* low-density a-InGaZnO₄ (ρ = 4.75 g/cm³), In atom (bonded to 5 O at 2.09 to 2.21 Å), pristine, quenched model 3: LAK on r²SCAN geometries (remark: such values missed their lab check, which had only other elements; a learned potential made the glass) quadrupole coupling C_Q of ¹¹⁵In 168 MHz